* the reaction Ir(EtCp)(cod)* → Ir(cod)* + (EtCp)* on Ir(111) precovered with 1.2 (EtCp) per nm², 1.61 nm² cell, cod: 1,5-cyclooctadiene: r2SCAN+rVV10//rev-vdW-DF2 (remark: the same calculation in rev-vdW-DF2 missed its lab check on clean surfaces' barriers; the barrier may be too high, as the path starts above the reactants' lowest state; the saddle is mainly another motion than the bond's breaking; it binds differently on the clean surface; the clean surface's value is doubtful) energy of the transition state less that on the clean surface, both relative to the gas 0.46 eV
* pristine tungsten (110) substrate, O atom (bonded to 3 W of the surface) of the adsorbed product of the step MoO2Cl2 → MoOCl2* + O*, coverage 0.88 per nm²: RPBE ΔSCF on r2SCAN+rVV10 geometries (remark: its lab check passed, but had no case like this; the product may have lower forms) core-level O 1s binding energy (from the Fermi level, calibrated to one measured line) 530.56 eV
* SiGe:C (F-43m, N_C = 8.7×10²⁰ cm⁻³, 3.7% of Si sites), ordered alloy, periodic array of neutral dopants, at the undoped r2SCAN lattice, no spin-orbit coupling: r²SCAN (remark: not checked against measurements) band velocity relative to the undoped band's (corrected for the array's band folding, conduction band, at the level that one electron per dopant would reach) 0.91, spectral weight kept by the unfolded band (conduction band, at the level that one electron per dopant would reach) 90 %, share of the band on C (conduction band, at the level that one electron per dopant would reach) 4.8 %, share of the band on the replaced atom before doping (conduction band, at the level that one electron per dopant would reach) 1.7 %
* amorphous InGaZnO4 quenched at 270 K/ps, O atom (bonded to 1 In, 2 Ga and 1 Zn; 2.71 Å from the defect) at an O vacancy holding one H (charge +1; as H on metal; the missing O was bonded to 2 In, 1 Ga and 1 Zn; nearest metals In at 2.0 Å, Zn at 2.2 Å, In at 2.8 Å, Ga at 3.3 Å and Ga at 3.5 Å): LAK on r2SCAN geometries (remark: such values missed their lab check; a learned potential made the glass; includes a lasting rearrangement of the glass) quadrupole coupling C_Q of ¹⁷O 1.29 MHz
* monoclinic HfO2 (space group P2_1/c), carbon replacing oxygen next to magnesium replacing hafnium, in its lowest form at each charge: HSE06 (remark: the supercell may bias an open shell's anisotropy; its two charges lie on unlike sites or axes; not checked against measurements) transition level above the valence band top at a hydrostatic volume change of -1.5% (+1/0) 3.600 eV, transition level above the valence band top at -2% biaxial strain in the (001) plane (+1/0) 3.636 eV, transition level above the valence band top at -1% strain under uniaxial stress along [100] (+1/0) 3.559 eV, transition level above the valence band top at +1% strain under uniaxial stress along [100] (+1/0) 3.526 eV
* reaction Ti(CH3CH(CH3)O)2* + H* → Ti(CH3CH(CH3)O)* + CH3CH(CH3)OH* on Si-terminated C54-TiSi2(111): rev-vdW-DF2 (remark: the saddle is only one stage's, and another may be higher; DFT didn't follow the whole path) Ti-O distance in the transition state (breaking bond) 1.96 Å, O-H distance in the transition state (forming bond) 1.32 Å, magnitude of the transition state's imaginary frequency (rigid slab) 1384 cm-1, net Bader charge on the adsorbate in the transition state 0.67 e, zero-point correction to the forward barrier -0.07 eV
* reaction Ti(CH3CH(CH2)CH3)CpCl2* → Ti(CH3C(CH2)CH3)CpCl2* + H* on Al-terminated Al3Ti(110): RPBE//rev-vdW-DF2 (remark: this method puts whole depositions too far uphill) reaction energy (each species adsorbed separately) 0.71 eV
* Si(nPr)Cl3 adsorbed on bare RuO2(110), coverage 0.85 per nm², intact: r2SCAN+rVV10 (remark: the slab's magnetism is unchecked; the slab's magnetism is probably much exaggerated; at best metastable, as a reacted form is lower in r2SCAN+rVV10) net Bader charge on the adsorbate 0.18 e, work function change on adsorption -0.66 eV, magnitude of the adsorbate's Hirshfeld spin moment 0.00 μB
* cation-codoped polar orthorhombic ZrO2 containing Y (3.12% of cation sites) and Nb (3.12% of cation sites), stress-free, one quasi-random Zr30YNbO64 cell, uniform polarization reversal with oxygen crossing the cation planes, through Pbcm: GGA-PBEsol (remark: the same calculation in r2SCAN+rVV10 missed its lab check; real films switch at far lower fields) intrinsic coercive field from the path's steepest slope (forward) 14.5 MV/cm, intrinsic coercive field from the path's steepest slope (backward) 14.7 MV/cm
* (102) symmetric tilt boundary about the [010] axis in rutile-phase SnO2: HSE06 (remark: not checked against measurements) grain boundary energy 1.505 J/m²
* Au (space group Fm-3m), Ta solute atom at an Au lattice site, coherent TB on (111),: r²SCAN (remark: not checked against measurements) segregation energy (on the site nearest the fault plane, negative if bound) 0.078 eV, segregation energy (on the lowest site near the fault, negative if bound) 0.016 eV
* dissociative electron ionisation of an isolated SeOBr molecule into SeBr⁺, atomic oxygen and 2 outgoing electrons: B2GP-PLYP-D3(BJ)//ωB97X-D3(BJ) (remark: not checked against measurements) thermochemical threshold energy at 0 K 12.83 eV